Computed values

formula & symmetry & system & theory & remark & result \\
\hline
pristine Ru(0001) & - & band of the N-C stretch of CH3 bonded to N (mixed with the N-C stretch of CH2 bonded to N and Ru; one mode per cell) at the reacting site after the step NMe2* → MeN=CH2* + H* (earlier: NMe2 is adsorbed alone), cell area 1.0 nm² & rev-vdW-DF2 & not checked against measurements; the product may have lower forms & IR intensity per cell from the dynamic dipole normal to the surface 4.7 km/mol \\
cubic Y2O3 & Ia-3 & Ti on Y's site, on the Y site with 6 O neighbours at a mean 2.28 Å, net spin 0 μB at charge +1 and 1 μB at charge 0 & HSE06 + one-dimensional multiphonon theory & other routes probably dominate; such values missed their lab check badly, and real capture can be far faster & electron capture cross section by direct multiphonon emission at 300 K for the defect in charge state +1 1.1e-15 cm²; electron capture cross section by direct multiphonon emission at 150 K for the defect in charge state +1 1.6e-15 cm²; electron capture cross section by direct multiphonon emission at 450 K for the defect in charge state +1 1.1e-15 cm²; electron capture coefficient C$_{n}$ at 300 K by direct multiphonon capture, initial charge state +1 1.9e-08 cm³/s; apparent activation energy for thermally activated electron capture, from σ$_{n}$(T) near 300 K, capture at charge +1 0.00 eV \\
amorphous indium-zinc oxide (1:2 In:Zn) & - & Zn atom (bonded to 4 O; 3.51 Å from the defect) at an O vacancy (charge +2; the missing O was bonded to 1 In and 3 Zn; nearest metals Zn at 2.5 Å, In at 2.8 Å, Zn at 2.9 Å, Zn at 3.0 Å and Zn at 3.1 Å) & DFT-r2SCAN & such values missed their lab check; a learned potential made the glass & ⁶⁷Zn quadrupole coupling constant (C_Q) 10.7 MHz; η (EFG) 0.76 \\
bare (110) surface of rutile TiO$_{2}$ & - & ligand transfer O* + SF4 → O-SF3* + F*, which hands F to a top Ti atom (originally bonded to 5 O), 1.15 nm² surface cell & r2SCAN+rVV10 & not checked against measurements; no saddle was found; sensitive to the slab's thickness; the barrier from the intact adsorbed state is unknown & E$_{TS}$ − E$_{IS}$ 0.00 eV \\
MoSi$_{2}$ (molybdenum disilicide) & I4/mmm & vacancy-mediated migration of Rh, on the Mo sublattice, in a pair with one Mo vacancy & PBEsol on r2SCAN geometries & not checked against measurements; an upper bound; activation energies built on it missed their lab check & migration energy in the (001) plane 5.99 eV; upper bound on the migration barrier for three-dimensional diffusion 7.34 eV; highest saddle-point energy for solute jumps, relative to the most stable solute–vacancy pair 3.87 eV \\
β-Si3N4(0001) with 6.0 NH2 and 6.0 NH per nm² & - & Cl atom (in a molecule with no bond to the surface; bonded to Cl; accepting an H bond from N) of intact adsorbed Cl2, coverage 0.67 per nm² & r2SCAN on r2SCAN+rVV10 geometries & - & Q$_{Bader}$ of Cl (ground state) -0.04 e \\
zircon-type hafnium silicate & - & B-P pair ($\mathrm{B_{Si}}$–$\mathrm{P_{Si}}$), charge +1, spin 1/2, about Cs symmetry, nucleus: Hf with 8 O at 2.06 to 2.32 Å, 2.32 Å from the atom with the most spin & DD-PBE0 on HSE06 geometries & the isotropic part lacks core polarization & isotropic hyperfine coupling constant of ¹⁷⁷Hf -10.8 MHz; ¹⁷⁷Hf anisotropic hyperfine parameter b (A∥ = a + 2b) -0.72 MHz \\
GaN(0001) with 0.75 ML NH$_{2}$ and 0.25 ML NH$_{3}$ on the top-layer Ga atoms & - & band of the Ga-N stretch of NH2 bonded to Ga (mixed with the torsion of NH2 bonded to Ga; 11 modes per cell), cell area 1.0 nm² & DFT-PBEsol & the slab has an unscreened polarization field & ω$_{harm}$ (intensity-weighted mean) 532 1/cm \\
acid-base equilibrium [TaO(C$_{2}$H$_{4}$NO$_{2}$)(OH)$_{3}$]⁻ + H$_{2}$O ⇌ H⁺ + [TaO(C$_{2}$H$_{4}$NO$_{2}$)(OH)$_{4}$]²⁻ in water & - & ligand, in any protonation state: glycinate & ωB97M-V/SMD//B3LYP-D4 with 12 explicit outer waters & this method missed its lab check; the method's mean absolute error on like measurements is 1.6 log units & acid ionization constant (pK_a) at 25 °C 11.3; standard reaction Gibbs energy at 25 °C 64.3 kJ mol⁻¹ \\
the reaction SiH3N(CH3)2* → N(CH3)2* + SiH3* on Si-terminated IrSi(011) (axes b < a < c) precovered with 3.8 N(CH3)2 per nm² & - & 1.57 nm² cell & r2SCAN+rVV10//rev-vdW-DF2 & the same calculation in rev-vdW-DF2 missed its lab check on clean surfaces' barriers; the layer rearranges into a higher form than its reference, and a lower one may exist; only an estimate, as no saddle converged; the clean surface's value is doubtful & transition-state destabilisation relative to the clean surface, both energies referenced to the gas (positive = less stable) 0.85 eV \\
amorphous gallium-zinc oxide (1:2 Ga:Zn) & - & nearest metal to an H on metal at an O vacancy holding one H (charge -1; with two electrons trapped on metals) & HSE06 on r2SCAN geometries & such values missed their lab check; a learned potential made the glass; some sites may ionize in a larger cell; some sites include a lasting rearrangement of the glass; most sites are probably less stable than at charge +1 & mean absolute ⁶⁷Zn NQCC (C_Q) across 13 sites where that atom is Zn 25.9 MHz; lowest absolute value of C_Q(⁶⁷Zn) across 13 Zn-occupied sites 7.3 MHz; ⁶⁷Zn C_Q magnitude (max of 13 Zn sites) 56.6 MHz; site-to-site variation in the absolute ⁶⁷Zn quadrupole coupling constant C_Q (1σ, 13 zinc sites) 13.2 MHz; ⁷¹Ga QCC magnitude (C_Q), avg. of 10 sites where the metal is Ga 22.4 MHz; smallest magnitude of the ⁷¹Ga quadrupole coupling constant C_Q over 10 sites where the metal is Ga 12.4 MHz \\
isolated system of one neutral osmium atom and one neutral thallium atom & - & lowest-energy electronic solution found, classical scattering integral over the repulsive part of the pair potential, energy as E$_{CM}$ & scalar-relativistic r2SCAN & not checked against measurements & σ$_{MT}$(E = 100 eV) 5.94 Å²; σ$_{MT}$(E = 300 eV) 3.92 Å²; σ$_{MT}$(E = 1000 eV) 2.31 Å²; σ$_{MT}$(E = 3000 eV) 1.35 Å² \\
gas-phase silylation reaction MoO$_{2}$I$_{2}$ + SiHCl$_{3}$ → MoO$_{2}$(SiCl$_{3}$)I + HI & - & - & transition-state theory with Eckart tunneling on r2SCAN-D4//ωB97X-D3(BJ) & not checked against measurements & log10 k at 100 °C (high-pressure limit, k in cm³ molecule⁻¹ s⁻¹) -37.6; log10 k at 200 °C (high-pressure limit, k in cm³ molecule⁻¹ s⁻¹) -32.8; log10 k at 300 °C (high-pressure limit, k in cm³ molecule⁻¹ s⁻¹) -29.6; log10 k at 400 °C (high-pressure limit, k in cm³ molecule⁻¹ s⁻¹) -27.3 \\
HI adsorbate on gamma-TiAl(110) (Al termination) precovered with I at 7.3 nm⁻² & - & surface cell area 1.37 nm² & optB88-vdW//rev-vdW-DF2 & the same calculation in rev-vdW-DF2 missed its lab check on clean surfaces; the surface itself rearranges; the layer rearranges into a lower form than its reference; the layer has a lower arrangement that the search missed; the search may have missed a lower arrangement of the layer; may include a further rebuilding of the surface & chemisorption or physisorption energy (negative if bound) -0.38 eV; shift in adsorption energy vs. the clean surface (positive if weaker) -0.05 eV \\
unpassivated silicon (100) in the p(2×2) tilted-dimer structure & - & Cl atom (bonded to Si of the surface) of the adsorbed product of the step SiCl3* → SiCl2* + Cl* (earlier: Si2Cl6 dissociates at its bond to SiCl3; SiCl3 = trichlorosilyl), surface coverage 0.85 nm⁻² & HSE06 ΔSCF on r2SCAN+rVV10 geometries & not checked against measurements; the product may have lower forms & Cl 2p3/2 binding energy shift relative to Cl bonded to Si in gas-phase Si$_{2}$Cl$_{6}$ -2.54 eV \\
monoclinic hafnium oxide & P2$_{1}$/c & Si-Si pair ($\mathrm{Si_{Hf}}$–$\mathrm{Si_{Hf}}$), charge +1, spin 1/2, about C1 symmetry, nucleus: O with 3 Hf at 2.07 to 2.17 Å and 1 O at 2.13 Å, 2.13 Å from the atom with the most spin & DD-PBE0 on HSE06 geometries & - & isotropic ¹⁷O HFCC -71.9 MHz; anisotropic ¹⁷O hyperfine coupling constant b (A∥ = a + 2b) -72.8 MHz; ¹⁷O C$_{Q}$ -6.12 MHz; Voronoi spin population of the atom 0.444 electrons \\
wurtzite AlN doped with Y (25% of all cation sites), with the dopants filling adjacent c-planes in sequence & - & Al$_{36}$Y$_{12}$N$_{48}$ cell relaxed to zero stress, spatially uniform P reversal passing through the layered hexagonal configuration & DFT-PBEsol & not checked against measurements & barrier height for polarization switching 260.5 meV per formula unit; reaction energy of polarization switching, E$_{final}$ − E$_{initial}$, without dopant rearrangement 0.0 meV per formula unit \\
elementary step HCOOH* → CHOH* + O* on Ir(211) precovered with 1.6 cyclopentadienyl groups per nm² & - & surface cell area 1.82 nm² & harmonic transition-state theory on optB88-vdW//rev-vdW-DF2 & the same calculation in rev-vdW-DF2 missed its lab check on clean surfaces' barriers; any barrier to entering the layer is left out & log10 of the reactive sticking probability at 300 °C, assuming no blocking by the layer -0.3 \\
Al-doped diamond (Fd-3m) with [Al] = 1.4×10²¹ cm⁻³ (0.781 at.% on C sites) & - & without spin-orbit coupling, periodic arrangement of neutral dopant atoms, undoped bulk r2SCAN cell dimensions & HSE06 on r2SCAN geometries & not checked against measurements; its carriers are neither clearly free nor bound; the valence band edge is ill-defined & shift due to doping of the lowest-energy minority-spin level arising from the splitting of the valence band maximum (VBM) -0.463 eV; lowest E$_{v}$ sublevel spectral weight (minority spin) 52 %; minority-spin VB edge shift (doped − undoped), second-lowest split level 0.746 eV; spectral weight of the second-lowest minority-spin level derived from the valence-band edge 46 % \\
Ni$_{2}$Al$_{3}$ & P$\bar{3}$m1 & D5₁₃ structure, (11$\bar{2}$0)[0001] shear, all other stress components relaxed & RPBE & the indices depend on the axes' setting, which may be turned 180° about c from the usual one & true stress in shear at 19.2% strain 11.6 GPa; true stress in shear at 20.1% strain 11.4 GPa; true stress in shear at 21% strain 9.41 GPa \\
H$_{2}$ adsorbed on Al-terminated Al$_{3}$Ti(110) with 17.1 × 10¹⁴ atoms/cm² of predeposited Al & - & surface cell area 1.4 nm² & rev-vdW-DF2 & this method missed its lab check on clean surfaces & chemisorption or physisorption energy (negative if bound) -0.04 eV; shift in adsorption energy vs. the clean surface (positive if weaker) 0.01 eV \\
the reaction Mo(CO)6* → Mo(CO)5* + CO* on Mo(321) precovered with 10.8 H per nm² & - & 1.67 nm² cell & harmonic transition-state theory on optB88-vdW//rev-vdW-DF2 & the same calculation in rev-vdW-DF2 missed its lab check on clean surfaces' barriers; the saddle has no imaginary mode on a rigid slab; may be too fast, as any rise to the separated fragments isn't counted & log10 of the reactive sticking probability at 300 °C, assuming no blocking by the layer 0.0 \\
AlN (aluminum nitride) & P6$_{3}$mc & periodically ordered alloy containing 1 Be_Al per 8 Al lattice sites, wurtzite, charge-neutral Al$_{7}$BeN$_{8}$ supercell, space group P3m1, uniaxial tension along [0001], other stress components relaxed & DFT-r2SCAN & the cell distorts with no load, and only one orientation of that was followed & ΔV/V$_{0}$ at 15% tensile strain 11.7 %; ΔV/V$_{0}$ at 16.5% tensile strain 13.2 %; ΔV/V$_{0}$ at 17.5% tensile strain 14.2 %; ΔV/V$_{0}$ at 18.8% tensile strain 15.6 %; ΔV/V$_{0}$ at 20% tensile strain 17.2 % \\
α-quartz SiO2(0001) with 9.7 geminal silanols per nm², after 6.3 exchanges per nm² of OH for Cl & - & one impact of a neutral 25 eV Ar atom, incident along the normal, aimed at a point 0.1 Å from the highest Si atom, on a line that passes 1.97 Å from Cl 2.7 Å above the top and 1.32 Å from H 1.7 Å above the top, slab at 0 K, depths below the host's highest atom, negative above it & r2SCAN molecular dynamics & the total energy wasn't well conserved; one trajectory, not a mean & substrate kinetic energy E$_{k}$ at 37.8 fs 2.38 eV; substrate kinetic energy E$_{k}$ at 44.2 fs 2.73 eV; substrate kinetic energy E$_{k}$ at 51.1 fs 7.21 eV; substrate kinetic energy E$_{k}$ at 89.9 fs 12.08 eV; substrate kinetic energy E$_{k}$ at 211.4 fs 8.46 eV; substrate kinetic energy E$_{k}$ at 290.9 fs 7.15 eV \\
P on Si's site with added H near the interface of HfO2/SiO2 on Si0.75Ge0.25(001) strained to Si & - & 2.1 Å into the Si0.75Ge0.25 from interface 1, the upper (001) face of Si0.75Ge0.25 against SiO2 & DFT-r2SCAN & one site in one model; shallow levels aren't counted; includes a wider rearrangement of the stack & stable charge from the valence band maximum to the conduction band minimum of Si$_{0.75}$Ge$_{0.25}$ 0.00 e \\
single S atom adsorbed on clean NiAl(110) & - & - & rev-vdW-DF2 & not checked against measurements & adatom binding energy relative to the free atom (negative = bound) -4.924 eV \\
oxidative addition reaction Ni(CO)$_{3}$ + PH$_{3}$ → NiH(PH$_{2}$)(CO)$_{3}$ in the gas phase & - & - & ωB97X-D3(BJ) & - & Ni partial charge in the first reactant (Hirshfeld scheme) -0.04 e; length of the phosphorus–hydrogen bond that reacts in the second reactant 1.42 Å; Mayer bond order in reactant 2 of the P–H bond involved in the reaction 0.98; Hirshfeld charge on P in the second reactant 0.02 e \\
interstitial H in amorphous In-Zn oxide (In:Zn = 1:5) & - & mean over sites & HSE06 + transition-state theory with r2SCAN prefactors & a learned potential made the glass; not checked against measurements; in r2SCAN it would probably ionise first at some sites; a larger cell would probably lower r2SCAN's barrier at some sites & log10 of the jump rate in Hz at 100 °C, lowest-barrier H hop between metal neighbours, charge state -1 0.3 \\
3C-silicon carbide & F$\bar{4}$3m & Fe substitutional on Si ($\mathrm{Fe_{Si}}$), +2 charge state with 2 unpaired e⁻ & DFT-r2SCAN & - & direction-independent on-site spring constant k of iron 21.9 eV/Å² \\
•N≡Ga3 dangling bond with an added F, near the interface of SiO$_{2}$ on polar-face Al$_{0.25}$Ga$_{0.75}$N & - & 1.1 Å from the SiO$_{2}$/N-face Al$_{0.25}$Ga$_{0.75}$N(000$\bar{1}$) interface (interface 2), on the Al$_{0.25}$Ga$_{0.75}$N side & DFT-HSE06 & one site in one model; the passivant doesn't stay bonded at the defect; the defect moves or rebonds away from this site & total spin moment in charge state -2 0.00 μB; F–Ga bond length, the shortest bond of the F atom, in charge state -2 1.898 Å; Q(F) from IAO analysis, charge state -2 -0.50 e \\
luzonite Ga$_{3}$AlAs$_{4}$ & - & Mn interstitial defect ($\mathrm{Mn_{i}}$), ordered alloy & DFT-r2SCAN & a lower state may be missing & unpaired electron count at charge +2 5; unpaired electron count at charge +1 4; unpaired electron count at charge 0 3; Mn local moment for q = +2 (PAW sphere) 4.12 μB; Mn local moment for q = +1 (PAW sphere) 3.69 μB; Mn local moment for q = 0 (PAW sphere) 3.13 μB \\
a shorted capacitor of polar (Pca21) Hf0.5Zr0.5O2 (001) between Cr(110) electrodes & - & 8 cation planes thick, ordered alloy, bcc Cr strained to fit the film, abrupt single-domain model, polarization counted from cubic fluorite & r2SCAN+rVV10 & the same calculation in HSE06 missed its lab check; the electrode is strained by up to 5.4% & Schottky barrier for electrons Φ$_{Bn}$ (P away from the contact) 1.65 eV; n-type Schottky barrier with polarisation pointing towards the interface 1.95 eV; hole Schottky barrier height with polarization pointing away from the interface 2.97 eV; Φ$_{p}$ (P pointing toward the interface) 2.67 eV \\